First-principles data

| compound | system | theory | length of the O–H bond to the most positive H atom [Å] | E$_{ZPE}$ [kJ/mol] | Ir coordination number |
|---|---|---|---|---|---|
| [Ir(NH$_{3}$)$_{3}$(H$_{2}$O)$_{3}$]4+ (solvent: water) | octahedral, doublet | B3LYP-D4/C-PCM with no outer waters | 0.979 | 525.3 | 6 |